## YNiGe2 (Cmcm), (100) surface, 8.1 Å film
HSE06 results
DOS near E_F (about ±0.2 eV): 0.396 states/eV per atom